Computed values

r2SCAN+rVV10//rev-vdW-DF2 gives H2O2* → OOH* + H*, Ir(111), 2.5 Me-amd nm⁻² precoverage (1.61 nm² cell, Me-amd: N,N'-dimethylacetamidinate) (remark: the same calculation in rev-vdW-DF2 missed its lab check on clean surfaces' barriers; any barrier to entering the layer is left out) a TS energy vs. gas-phase reactant of -0.53 eV.

RPBE//rev-vdW-DF2 predicts that CH3CH2OH* dissociation to CH3CH2O* + H* on Cl/Ru(0001) with 5.9 Cl atoms/nm² (A = 1.02 nm²) (remark: any barrier to entering the layer is left out) has a TS energy vs. gas-phase reactant of 0.90 eV.